DFT (LDA) run on Al2SiS (I-42d) finished: hole mass (harmonic mean over directions) = 0.578 m_e, shear modulus (Hill average) = 34.34 GPa, Young's modulus (Hill average) = 88.80 GPa, elastic constant C11 = 99.07 GPa, elastic constant C12 = 60.52 GPa, elastic constant C13 = 54.57 GPa
r²SCAN+SOC run on Al9MoNbTa (No. 42), H_i^0 center, 36-atom cell finished: density of states within about 0.4 eV of the Fermi level = 0.298 states/eV per atom
DFT (LDA) run on Cd4HgS4Se2Zn (No. 8) finished: formation energy = -0.64 eV per atom
DFT-r2SCAN run on Ge2MnPdSr (No. 119) finished: density of states within about 0.4 eV of the Fermi level = 0.419 states/eV per atom, spin polarisation near the Fermi level = 19.81 %, largest spin moment on one atom = 3.883 μB
r²SCAN+D3(BJ) run on Ir5Sc4Ti (No. 123), (101) surface, 12.2 Å film finished: theoretical band gap = 0.00 eV
DFT-HSE06 run on As4Ca2CuPt3 (No. 21), Pb_As center (site 2 of 3), 1 in 12 finished: density of states within about 0.4 eV of the Fermi level = 0.296 states/eV per atom
DFT-r2SCAN run on Ga3NbZr4 (No. 140), (101) surface, 11.7 Å film finished: work function = 3.68 eV
BEEF-vdW run on MgIrPtZn (F-43m), Ag substituting for Pt, 1 in 8 finished: substitution energy = 1.09 eV
r²SCAN+rVV10 run on ReS4Se4W3 (No. 25), V_S^0 center (next to 1 Re and 2 W), 24-atom cell (remark: doubtful: the average over energy may be far from the value at the Fermi level itself, and can even change the other way) finished: density of states within about 0.4 eV of the Fermi level = 0.162 states/eV per atom
r²SCAN+SOC run on SnTe4Y4 (No. 12), (010) surface, 6.4 Å film finished: work function = 3.88 eV
DFT-r2SCAN run on Ge3Ti5 (No. 193), W_Ti center (8-fold site), 1 in 20 finished: density of states within about 0.4 eV of the Fermi level = 0.678 states/eV per atom
DFT-HSE06 run on Al4As4InSb (No. 8) finished: electron effective mass = 0.11 electron masses
DFT-r2SCAN run on Cs4Sn3PbBr12 (I4/m) finished: hole mass (harmonic mean over directions) = 0.126 m_e, energy of mixing from CsPbBr3 and CsSnBr3 in the P4/mbm structure = 1.240 meV/atom
BEEF-vdW run on Re4Si2Y (No. 136), Ge_Si center, 1 in 8 finished: density of states within about 0.4 eV of the Fermi level = 0.487 states/eV per atom
HISS run on BiSc7Se2Te2 (No. 1), far pair finished: density of states within about 0.4 eV of the Fermi level = 0.580 states/eV per atom
HSE12s run on Rh2Ni3 (Immm), (001) surface, 19.2 Å film (remark: doubtful: the cells may be in different spin or electronic states, so their differences needn't come from the stated change) finished: density of states within about 0.2 eV of the Fermi level = 0.338 states/eV per atom, spin polarisation near the Fermi level = -36.62 %, largest spin moment on one atom = 1.442 μB
r²SCAN+SOC run on Cu3GaGe4Y2 (No. 21), Li_Cu center (4-fold site), 1 in 9 finished: density of states within about 0.4 eV of the Fermi level = 0.196 states/eV per atom
DFT-HSE06 run on Si4Ta3Ti3 (No. 5) finished: density of states within about 0.4 eV of the Fermi level = 0.265 states/eV per atom
HSE03 run on CoMn2O6, Fe_Mn center in a sheet, 25% Fe (remark: not the ground state; doubtful) finished: largest spin moment on one atom = 3.028 μB
DFT-HSE06 run on MgHfAl2 (P4/mmm), neutral Mg-on-Hf antisite, 32-atom cell finished: density of states within about 0.4 eV of the Fermi level = 0.278 states/eV per atom
r²SCAN+rVV10 run on GaIr3Si4Y2 (No. 21), Sn_Si center (site 3 of 3), 1 in 12 (remark: doubtful: it includes the strain energy of another functional's geometry) finished: substitution energy = 0.74 eV
HSE12 run on AgCl6Li2Mn (No. 1), V_Cl^0 center (site 3 of 6), 30-atom cell finished: theoretical widest gap near the Fermi level = 2.602 eV, theoretical gap between filled and empty levels = 0.496 eV, net spin moment of the cell = 13 μB, largest spin moment on one atom = 4.578 μB
DFT-PBEsol run on Fr2CuF6 (Fm-3m), Zn substituting for Cu, 1 in 4 finished: substitution energy = -0.60 eV
rVV10 run on Ta2Cr2O11 (R-3m), S substituting for O (site 3 of 3), 1 in 22 finished: substitution energy = 2.34 eV